First-principles data

When the reaction Si-O-H* + ZrCl4 → Si-O-ZrCl3* + HCl (next cycle's ligand exchange; following O-H* + SiCl4 → O-SiCl3* + HCl and then O-SiCl3* + H2O → O-SiCl2(OH)* + HCl and then O-SiCl2(OH)* + H2O → O-SiCl(OH)2* + HCl and then O-SiCl(OH)2* + H2O → O-Si(OH)3* + HCl; the grafted Si is bonded to one O of the surface) on (101)-oriented alpha-cristobalite SiO$_{2}$ with a silanol number of 4.9 OH/nm2 (all single silanols) (simulation box cross-sectional area: 1.63 nm2) is calculated with HSE06-D3(BJ)//r2SCAN+rVV10 with a ωB97M-V cluster correction (remark: r2SCAN+rVV10 missed its lab check on barriers), the E$_{act}$ (adsorbed reactants → TS) is 0.97 eV, the ΔE$_{TS}$ (vs. separated reactants) is -0.69 eV, the reverse activation barrier E$_{a}$,r with respect to the adsorbed products is 0.38 eV and the effective barrier with desorption included (largest climb from any state to a later one along the reaction path) is 0.97 eV.